Simulation summary

Calculations on SiGe5 in Imm2 with DFT-PBEsol yield a theoretical VBM–CBM gap of 0.30 eV. Calculations on Nb5Hf in C2/m (ε_[100] = -1.5%, uniaxial) with DFT (r2SCAN) yield a cell parameter a of 10.23 angstrom, a b lattice parameter of 3.365 angstrom, a c-axis length of 6.742 angstrom, a crystallographic density Dx of 9.559 g/cm³, a mean nearest-neighbor separation of 2.798 angstrom and a minimum first-shell coordination distance d_min of Hf of 2.938 angstrom. With DFT (r2SCAN), we obtain for LiNiBr4 in I-4 a magnetic moment per atom of 0.00 μB per atom. With DFT (LDA), we obtain for La6N4SeS in C2/m an E_f of -1.81 eV per atom. With DFT (r2SCAN), we obtain for ZnCdSn2P2As2 in C2 (+3% uniaxial deformation along [001], cell otherwise fixed) a strain energy per atom of 6.304 meV atom⁻¹ and an applied uniaxial stress (σ > 0 for tension) of 2.621 GPa. Calculations on ScCuPtSn in F-43m with DFT (r2SCAN) yield a volume per atom of 17.0 Å3/atom. With AM05, we obtain for RbInS2 in I4/mcm (at the lattice parameters of KInS2) a theoretical lowest direct bandgap of 2.300 eV. Calculations on LaAgAu3 in Imm2 with PET-OMat-S (machine-learned potential) yield a θD^el of 128.2 K. With B3PW91, we obtain for CdZn4Te5 in I-4m2 a theoretical lowest direct bandgap of 2.218 eV. Calculations on LiTaOsPb in F-43m with PET-OMat-S+D3(BJ) (machine-learned potential) yield a longitudinal sound speed in the polycrystalline material of 4.278 km s⁻¹, a transverse elastic wave velocity in the polycrystal of 2.202 km s⁻¹ and a θD^el of 289.8 K. With mBEEF, we obtain for ZrTiCuIn in P4mm (remark: doubtful) an average Fermi velocity of 2.634 10⁵ m/s. With HSE12s, we obtain for Ca4Ga6O13 in I-43m a bulk modulus B of 98 GPa. With DFT-PBEsol, we obtain for CaMgHfZrN4 in P2/m (remark: doubtful) a CBM effective mass of 0.28 m0. Calculations on K2TlInCl8 in I-4 with PET-MAD-S 1.6 (machine-learned potential) yield a bulk modulus B of 14 GPa. Calculations on Ti2Pt in I4/mmm with GAM yield an E_f of -0.56 eV per atom. With DFT (r2SCAN), we obtain for PtNi2Si4 in R-3m (pressure: 3 GPa) (remark: without LO-TO splitting) a highest-frequency Γ mode without LO–TO splitting of 397 cm^-1. With DFT (r2SCAN), we obtain for Ti4AlGeN2 in P-6m2 an E_f of -1.30 eV per atom. Calculations on Ta3AlC in Cmcm with DFT-PBEsol yield a θD^el of 379.8 K. With vdW-DF-cx, we obtain for Ba2TiTaO6 in P4/mmm a DOS within ~0.2 eV of EF of 0.221 states/eV per atom. Calculations on Hf2CSn in R-3m with MACE-MPA-0 (machine-learned potential) yield an E_f of -0.80 eV per atom. With hybrid DFT (HSE06), we obtain for CsKPdSi2 in P-6m2 an E_f of -0.07 eV per atom. With DFT-PBEsol, we obtain for MnSi2 in P4/mmm a lowest optical phonon frequency at Γ (imaginary shown as negative) of 236.1 cm^-1. With rVV10, we obtain for Rh4S3OCl4 in P3m1 an elastic stiffness constant C13 of 22.41 GPa, an elastic stiffness constant C33 of 36.56 GPa, an elastic stiffness constant C44 of 9.29 GPa and a νH of 0.289. Calculations on MgOBr in C2/m with ωB97X yield a theoretical VBM–CBM gap of 9.08 eV.